r²SCAN+rVV10 run on clean rutile SnO2(110) surface, top Sn atom (originally bonded to 5 O) carrying 3 CF3COO (the surface has 3 H on its O atoms), 1.29 nm² cell (remark: a state may be metastable; sensitive to the slab's thickness) finished: Bader charge of the Sn atom = 2.57 e, total Bader charge of the ligands = -2.13 e, outward displacement of the Sn atom = 1.23 Å, length of the Sn atom's shortest bond to the surface = 2.12 Å, number of the Sn atom's remaining bonds to the surface = 4